formula; symmetry; theory; bulk modulus [GPa]
Na3Au2Br; P4/mmm; MACE-MPA-0 (machine-learned potential); 23
CoIrGe2Si2; R-3m; DFT (PBEsol); 166
SrZnPdGe2; I-4m2; PET-MAD-S 1.6 (machine-learned potential); 75
YTaAs; I4/mmm; DFT (PBEsol); 126
Li2GaBO4; I-4; MACE-MPA-0 (machine-learned potential); 111
Sc2GaZr3N6; C2/m; MACE-MPA-0 (machine-learned potential); 215
ordered SnS0.5Se0.5Te; P3m1; rVV10; 27
AgCu5; R32; PET-OMAD-S (machine-learned potential); 150
SrCdAg5; I-4m2; PET-OMat-S (machine-learned potential); 59
GaAl4N2P3; I-4m2; PET-OMat-S (machine-learned potential); 107
Ta2NbAu; P4/mmm; hybrid DFT (HSE06); 202
CaCuSi2; P6_3/mmc; MACE-MPA-0 (machine-learned potential); 72